yttrium oxytelluride (I4/mmm, no. 139) / hybrid DFT (HSE06) / theoretical E$_g$: 1.64 eV
La$_3$HgO (Imma, no. 74) / r2SCAN+rVV10 / E$_f$: -1.52 eV per atom
Cs$_3$In$_2$Bi$_2$ (Immm, no. 71), (001) face / DFT (r2SCAN) (remark: on (001), O next to Cs, H to Bi and Cs) / r²SCAN barrier height ΔE‡ for dissociating adsorbed H$_2$O: 1.01 eV / kinetic barrier to dissociative adsorption of H$_2$O gas with the r2SCAN meta-GGA: 0.44 eV / E$_{TS}$ for H$_2$O dissociation in r2SCAN: 0.44 eV
platinum cobaltate (R$\bar{3}$m, no. 166) / DFT (r2SCAN) / E$_f$: -1.08 eV per atom